DFT results

Ba<sub>3</sub>Pt<sub>7</sub>Cu<sub>2</sub> (space group R-3m), neutral barium monovacancy (20-fold site), 36-atom cell, μ<sub>i</sub> = μ<sub>i</sub>(pure element) | r2SCAN | formation energy E<sub>f</sub> 3.76 eV